DFT results

Compound & System & Theory & Remark & Largest C-H bond length change upon adsorption [Å] \\
\hline
AlHMe2 adsorbed on bare C54-TiSi2(001) & 0.64 intact molecules per nm² & r²SCAN+rVV10 & the thin slab distorts; the surface is metastable, as it has a lower form; at best metastable, as a reacted form is lower in r2SCAN+rVV10 & 0.017 \\
HfCp2Cl2 adsorbed on bare β-Mo2N(001) & 0.69 intact molecules per nm² & r²SCAN+rVV10 & the surface is metastable, as it has a lower form; at best metastable, as a reacted form is lower in r2SCAN+rVV10 & 0.039 \\
Hf(OiPr)4 adsorbed on Ru(0001), with a quarter layer of O in hcp hollows (2×2) & 0.57 intact molecules per nm² & r²SCAN+rVV10 & - & 0.027 \\